{"compound": "Ti(OtBu)4 adsorbed on α-cristobalite SiO2(101) with 4.9 single silanols per nm²", "system": "0.61 intact molecules per nm²", "method": "r²SCAN+rVV10", "remark": "this method missed its lab check", "adsorption energy, negative when adsorption is favourable [eV]": -1.34}
{"compound": "butanal adsorbed on Si(100)-(2×1), with one Cl on each dimer atom", "system": "0.85 intact molecules per nm²", "method": "ωB97M-V//r²SCAN+rVV10", "remark": "not checked against measurements; at best metastable, as a reacted form is lower in r2SCAN+rVV10", "adsorption energy, negative when adsorption is favourable [eV]": -0.34}
{"compound": "AlMeCl2 adsorbed on fluorinated α-Al2O3(0001), with 15.3 bridging F per nm²", "system": "coverage 0.73 per nm², intact", "method": "rev-vdW-DF2//r²SCAN+rVV10", "remark": "not checked against measurements; counts from the monomer, though the vapour can be largely dimers", "adsorption energy, negative when adsorption is favourable [eV]": -0.34}
{"compound": "acetone adsorbed on bare monoclinic HfO2(-111)", "system": "0.76 intact molecules per nm²", "method": "RPBE-D3//r²SCAN+rVV10", "remark": "a bond of the surface opens", "adsorption energy, negative when adsorption is favourable [eV]": -1.15}